First-principles data

When tetragonal ordered Hf0.5Zr0.25Ti0.25O2 [P-4m2] ((2+2) SL) is calculated with DFT (PBEsol), the calculated band gap is 2.3 eV.